Calculated properties

Compound	Case	Theory	Volume per atom [A^3/atom]
O3-type NaCoO2	+1% (0001) biaxial strain	AM05+U	9.4